Calculated properties

## Fe2Co4Ni (C2/m), (100) surface, 5.0 Å film
GGA-PBEsol results
work function φ: 4.69 eV

## δ-AuSn(11-20), t_film = 8.7 Å
PW91 results
work function φ: 4.42 eV

## HfSSe, neutral Hf vacancy in a sheet, supercell of 36 atoms at an in-plane biaxial strain of +2.4%
GGA-PBEsol results
remark: doubtful
work function φ: 6.15 eV

## monoclinic niobium tungsten sulfide NbWS4 (Pm), 2D slab, 1L nanosheet
optB88-vdW results
work function φ: 6.14 eV

## intermetallic CuNi3, (111)-cut slab, ≈8 Å thick, Cu → Pt substitution at the outermost Cu sites
AM05 results
work function φ: 5.32 eV

## HfZrN2 (P-6m2), (11-20) surface, 9.4 Å film
GGA-PBE results
work function φ: 3.82 eV

## auricupride (AuCu3), (111) surface, t_film = 6.4 Å
GGA-PBEsol results
work function φ: 5.09 eV

## ZrSnSe2S2 (P2/m), sheet, 1 layer
PBE+D3(BJ) results
remark: doubtful
work function φ: 5.98 eV